Calculated properties

MgGa4 [Immm] / DFT (PBE) / net magnetic moment μ 0.00 μ_B/atom